r2SCAN on r2SCAN+rVV10 geometries gives a freestanding (112)-oriented tetragonal ZrO2 (P42/nmc) thin film with a thickness of 8 cation layers (indexed with a = 3.6 Å, b = 3.6 Å, c = 5.2 Å, no adsorbates) (remark: not checked against measurements; it may have no barrier to the lower form; only metastable) an E_surf (mean of both faces) of 1.71 J m⁻², a relative energy ΔE referenced to monoclinic P21/c bulk of 573.8 meV per cation and a magnitude of the vacuum-level step across the film of 0.03 eV.

r2SCAN+rVV10 gives an unsupported (111) nanosheet comprising 5 cationic layers of orthorhombic Pca21-HfO2 (polar along c, each face carrying 2 H2O per 45 Å² cell, with 1 H⁺ fewer on the positive face and 1 more on the negative face) (remark: not checked against measurements) an E_surf (mean of both faces, relative to the crystal and free H2O at 0 K) of 0.48 J m⁻², an energy measured from the monoclinic (P21/c) bulk and a reservoir of free H2O at 0 K of 180.7 meV per cation, an energy of the parent bulk crystal relative to the bulk monoclinic (P21/c) phase of 44.8 meV per cation and a ΔE_ads per cell for H2O on the clean film (negative for exothermic adsorption) of -7.167 eV.

r2SCAN+rVV10 gives a free-standing (111) film of 5 cation layers cut from polar orthorhombic (Pca21) Hf0.5Zr0.5O2 (polar axis c, Hf and Zr in alternate planes, at -3% biaxial strain, with 1 × (OH⁻ added on the positive face and H⁺ added on the negative face) per 43 Å² cell) (remark: not checked against measurements) an E_surf (mean of both faces, relative to the equally strained crystal and free H2O at 0 K) of 1.03 J m⁻², an energy relative to the bulk monoclinic (P21/c) phase without strain and free H2O at 0 K of 395.7 meV per cation and a parent-crystal energy at the film's strain, referenced to the bulk monoclinic P21/c phase at zero strain of 121.1 meV per cation.